Task: estimate the DFT-r2SCAN result for PbO (space group Pmn21).
Answer: powder d 6.64 pm/V, largest d with pump and harmonic polarised alike 12.0 pm/V and Miller ratio 0.037 pm/V

Q: What does DFT-r2SCAN give for Ca(SCN)2·4H2O (space group P3221)?
A: The powder d is 0.19 pm/V, the largest d with pump and harmonic polarised alike is 0.28 pm/V and the Miller ratio is 0.041 pm/V.

Task: estimate the DFT-r2SCAN result for zinc-blende CdTe.
Answer: powder d 58.8 pm/V, largest d with pump and harmonic polarised alike 80.3 pm/V, refractive index 2.736 and Miller ratio 0.215 pm/V
In experiments on CdTe (F-43m), the refractive index is 2.75 (at 1400 nm).

Task: estimate the DFT-r2SCAN result for BaGaAlO4 (space group C2).
Answer: powder d 0.82 pm/V, largest d with pump and harmonic polarised alike 1.32 pm/V and Miller ratio 0.098 pm/V

Q: What does DFT-r2SCAN give for Ca3P4 (space group Fdd2)?
A: The powder d is 20.8 pm/V, the largest d with pump and harmonic polarised alike is 34.8 pm/V and the Miller ratio is 0.033 pm/V.

Task: estimate the DFT-r2SCAN result for Sr2TaN3 (space group Cmc21).
Answer: powder d 5.16 pm/V, largest d with pump and harmonic polarised alike 11.1 pm/V and Miller ratio 0.089 pm/V

Task: estimate the DFT-r2SCAN result for CaIn2SnO6 (space group R3).
Answer: powder d 1.28 pm/V, largest d with pump and harmonic polarised alike 1.66 pm/V and Miller ratio 0.045 pm/V

Task: estimate the DFT-r2SCAN result for γ-SeO2 (space group Pmc21).
Answer: powder d 5.57 pm/V, largest d with pump and harmonic polarised alike 8.70 pm/V and Miller ratio 0.211 pm/V

Task: estimate the DFT-r2SCAN result for AsS2 (space group P21).
Answer: powder d 15.5 pm/V, largest d with pump and harmonic polarised alike 35.8 pm/V and Miller ratio 0.059 pm/V

Q: What does DFT-r2SCAN give for 10H-ZnS?
A: The powder d is 6.08 pm/V, the largest d with pump and harmonic polarised alike is 11.5 pm/V and the Miller ratio is 0.070 pm/V.

Task: estimate the DFT-r2SCAN result for Si (space group I-43m).
Answer: powder d 16.1 pm/V, largest d with pump and harmonic polarised alike 22.0 pm/V, refractive index 3.296 and Miller ratio 0.017 pm/V
When Si (Fd-3m) is measured, the refractive index is 3.44 (bulk).

Q: What does DFT-r2SCAN give for hexagonal LiI?
A: The powder d is 0.14 pm/V, the largest d with pump and harmonic polarised alike is 0.17 pm/V and the Miller ratio is 0.016 pm/V.

Task: estimate the DFT-r2SCAN result for Li2SnSe3 (space group Cc).
Answer: powder d 13.6 pm/V, largest d with pump and harmonic polarised alike 31.1 pm/V and Miller ratio 0.183 pm/V

Task: estimate the DFT-r2SCAN result for hexagonal SmPO4.
Answer: powder d 0.00 pm/V and largest d with pump and harmonic polarised alike 0.00 pm/V

Task: estimate the DFT-r2SCAN result for SrScSi4N7 (space group P63mc).
Answer: powder d 2.43 pm/V, largest d with pump and harmonic polarised alike 4.18 pm/V and Miller ratio 0.041 pm/V

Q: What does DFT-r2SCAN give for Lu3Y5O12 (space group P1)?
A: The powder d is 0.13 pm/V, the largest d with pump and harmonic polarised alike is 0.19 pm/V and the Miller ratio is 0.006 pm/V.

Task: estimate the DFT-r2SCAN result for SrAu2GeS4 (space group I222).
Answer: powder d 9.63 pm/V, largest d with pump and harmonic polarised alike 13.2 pm/V and Miller ratio 0.064 pm/V

Q: What does DFT-r2SCAN give for Be2Ge2As3P (space group C2)?
A: The powder d is 39.5 pm/V, the largest d with pump and harmonic polarised alike is 61.5 pm/V and the Miller ratio is 0.043 pm/V.

Q: What does DFT-r2SCAN give for SrLaMgTaO6 (space group Pc)?
A: The powder d is 2.24 pm/V, the largest d with pump and harmonic polarised alike is 3.24 pm/V and the Miller ratio is 0.070 pm/V.

Q: What does DFT-r2SCAN give for BaAg2SnSe2S2 (space group C2)?
A: The powder d is 11.7 pm/V, the largest d with pump and harmonic polarised alike is 16.4 pm/V and the Miller ratio is 0.065 pm/V.

Q: What does DFT-r2SCAN give for Zn3B7O13Cl (space group R3c)?
A: The powder d is 0.68 pm/V, the largest d with pump and harmonic polarised alike is 0.95 pm/V and the Miller ratio is 0.074 pm/V.

Task: estimate the DFT-r2SCAN result for BaSrAuSb (space group F-43m).
Answer: powder d 53.6 pm/V, largest d with pump and harmonic polarised alike 73.2 pm/V, refractive index 4.064 and Miller ratio 0.014 pm/V

Task: estimate the DFT-r2SCAN result for BaAlGeH (space group P3m1).
Answer: powder d 144 pm/V, largest d with pump and harmonic polarised alike 277 pm/V and Miller ratio 0.099 pm/V

Q: What does DFT-r2SCAN give for SeS (space group C2)?
A: The powder d is 26.8 pm/V, the largest d with pump and harmonic polarised alike is 48.3 pm/V and the Miller ratio is 0.171 pm/V.

Q: What does DFT-r2SCAN give for AlTaO4 (space group Pnc2)?
A: The powder d is 1.36 pm/V, the largest d with pump and harmonic polarised alike is 2.51 pm/V and the Miller ratio is 0.037 pm/V.

Task: estimate the DFT-r2SCAN result for hexagonal BaAl2O4 (space group P63).
Answer: powder d 0.01 pm/V, largest d with pump and harmonic polarised alike 0.02 pm/V and Miller ratio 0.001 pm/V

Q: What does DFT-r2SCAN give for tetragonal NaBH4 (space group P42/nmc)?
A: The powder d is 0.00 pm/V and the largest d with pump and harmonic polarised alike is 0.00 pm/V.

Task: estimate the DFT-r2SCAN result for CdBeSe2 (space group Pna21).
Answer: powder d 9.59 pm/V, largest d with pump and harmonic polarised alike 19.7 pm/V and Miller ratio 0.073 pm/V

Task: estimate the DFT-r2SCAN result for Zn3TeO6 (space group R3).
Answer: powder d 1.70 pm/V, largest d with pump and harmonic polarised alike 2.40 pm/V and Miller ratio 0.050 pm/V

Q: What does DFT-r2SCAN give for IrSbTe (space group P213)?
A: The powder d is 28.2 pm/V, the largest d with pump and harmonic polarised alike is 38.5 pm/V, the refractive index is 4.221 and the Miller ratio is 0.006 pm/V.

Q: What does DFT-r2SCAN give for ZnIn2Se4 (space group P-42m)?
A: The powder d is 34.5 pm/V, the largest d with pump and harmonic polarised alike is 47.2 pm/V and the Miller ratio is 0.168 pm/V.

Task: estimate the DFT-r2SCAN result for Ga2S3 (space group Cm).
Answer: powder d 8.15 pm/V, largest d with pump and harmonic polarised alike 13.6 pm/V and Miller ratio 0.135 pm/V